The etch step (*Ge)GeH2F + HF(g) + H2O(g) → *GeH + GeH2F2(g) + H2O(g) (HF breaking the last Ge-Ge back bond, with H2O as the proton's relay) on Ge(111), with one H on each top Ge atom (1.25 nm² cell) was studied in r2SCAN+rVV10, where its change in perpendicular dipole moment per cell from the starting surface to the end of the step (positive towards the vacuum, any evolved gas removed) equals 0.09 e Å.